Simulation summary

When PbPt$_7$ in Fm-3m (+2% (110) biaxial strain) is calculated with r²SCAN, the energy relative to the unstrained cell is 9.596 meV/atom and the mean in-plane stress, positive in tension is 5.167 GPa.

We ran N12 on Ti3Al in P63/mmc (-1% biaxial strain in the (11-20) plane) and found that its energy relative to the unstrained cell is 2.352 meV/atom and its mean in-plane stress, positive in tension is -2.092 GPa.

When AlIr$_6$Zr in P4/mmm (uniaxial strain ∥ [001]: -1%) is calculated with PET-MAD-S 1.6 (machine-learned potential), the energy relative to the unstrained cell is 1.210 meV/atom and the uniaxial stress, positive in tension is -2.567 GPa.

We ran PET-MAD-S 1.6 (machine-learned potential) on Sn2Ge3Se5 in Immm (+3% biaxial strain in the (001) plane) and found that its energy relative to the unstrained cell is 13.21 meV/atom and its mean in-plane stress, positive in tension is 2.849 GPa.

We ran PBEsol+SOC on double perovskite ZnUBa$_2$O$_6$ (+1.5% (001) biaxial strain) and found that its energy relative to the unstrained cell is 3.123 meV/atom and its mean in-plane stress, positive in tension is 2.215 GPa.

We ran rev-vdW-DF2 on rhombohedral WS$_2$ (uniaxial strain ∥ [1-100]: +1.5%) and found that its energy relative to the unstrained cell is 2.598 meV/atom and its uniaxial stress, positive in tension is 3.272 GPa.

When Co4Ni4N in I4/mmm (+1.2% uniaxial strain along [001]) is calculated with HSE (remark: doubtful), the energy relative to the unstrained cell is 0.977 meV/atom and the uniaxial stress, positive in tension is 2.398 GPa.

When Hg5ZnSe5Te in P3 (+2% biaxial strain in the (0001) plane) is calculated with GGA-PBEsol, the energy relative to the unstrained cell is 5.432 meV/atom and the mean in-plane stress, positive in tension is 1.632 GPa.

We ran rev-vdW-DF2 on ordered Sb$_2$S$_{1.5}$SeTe$_{0.5}$ in P3m1 (uniaxial strain ∥ [1-100]: -1.5%) and found that its energy relative to the unstrained cell is 1.279 meV/atom and its uniaxial stress, positive in tension is -0.989 GPa.

When Cu$_2$AgS$_2$O$_{10}$ in C2/m (uniaxial strain ∥ [010]: -2%) is calculated with r²SCAN, the energy relative to the unstrained cell is 1.318 meV/atom and the uniaxial stress, positive in tension is -1.362 GPa.

We ran PET-OMat-S (machine-learned potential) on L12 Co$_3$Ta in Pm-3m (applied [001]–[110] shear of +1.5%) and found that its energy relative to the unstrained cell is 1.409 meV/atom and its shear stress is 2.488 GPa.

We ran r²SCAN on PbSrBaF$_6$ in Imm2 (uniaxial strain ∥ [100]: -2%) and found that its energy relative to the unstrained cell is 1.856 meV/atom and its uniaxial stress, positive in tension is -1.451 GPa.

When C2HgN2Se2 in P21/c (-3% uniaxial strain along [010]) is calculated with PET-OMAD-S+D3(BJ) (machine-learned potential), the energy relative to the unstrained cell is 0.950 meV/atom and the uniaxial stress, positive in tension is -0.578 GPa.

We ran PET-OMat-S (machine-learned potential) on AlMg$_2$NaSeS$_3$ in Cm (-2% (010) biaxial strain) and found that its energy relative to the unstrained cell is 2.831 meV/atom and its mean in-plane stress, positive in tension is -0.924 GPa.

We ran HISS on VNa$_2$S$_2$F in C2/m (applied [010]–[100] shear of +1.12%) and found that its energy relative to the unstrained cell is 0.261 meV/atom and its shear stress is 0.455 GPa.

We ran non-SCC DFTB (tight binding) on moganite (SiO$_2$) (applied [010]–[001] shear of +4.5%) and found that its energy relative to the unstrained cell is 0.040 meV/atom and its shear stress is 0.037 GPa.